Calculated properties

Task: estimate the the bands' velocities (r2SCAN, with PBEsol's spin-orbit correction) result for ThSi₂ (P6/mmm) (spin-orbit: if heavy).
Answer: plasma energy ħω_p calculated with r2SCAN, including any SOC shift 5.40 eV

Q: What does the bands' velocities (r2SCAN, with PBEsol's spin-orbit correction) give for Al₃Hf₃C₅ (R3m) (spin-orbit: if heavy)?
A: The plasma energy ħω_p calculated with r2SCAN, including any SOC shift is 3.53 eV.

Task: estimate the the bands' velocities (r2SCAN, with PBEsol's spin-orbit correction) result for Sc₄AsTe₃ (Cmmm).
Answer: plasma energy ħω_p calculated with r2SCAN, including any SOC shift 2.94 eV

Q: What does the bands' velocities (r2SCAN, with PBEsol's spin-orbit correction) give for Th₃BiTe₂ (P3̄m1) (spin-orbit: if heavy)?
A: The plasma energy ħω_p calculated with r2SCAN, including any SOC shift is 3.81 eV.

Task: estimate the the bands' velocities (r2SCAN, with PBEsol's spin-orbit correction) result for Hf₂CN (Fd3̄m) (spin-orbit: if heavy).
Answer: plasma energy ħω_p calculated with r2SCAN, including any SOC shift 6.63 eV

Task: estimate the the bands' velocities (r2SCAN, with PBEsol's spin-orbit correction) result for Ta3B2 (Cmmm) (spin-orbit: if heavy).
Answer: plasma energy ħω_p calculated with r2SCAN, including any SOC shift 4.54 eV

Q: What does the bands' velocities (r2SCAN, with PBEsol's spin-orbit correction) give for WTiC₂ (P6₃/mmc) (spin-orbit: if heavy)?
A: The plasma energy ħω_p calculated with r2SCAN, including any SOC shift is 1.95 eV.

Task: estimate the the bands' velocities (r2SCAN, with PBEsol's spin-orbit correction) result for Lu2SnC (R-3m) (spin-orbit: if heavy).
Answer: plasma energy ħω_p calculated with r2SCAN, including any SOC shift 4.71 eV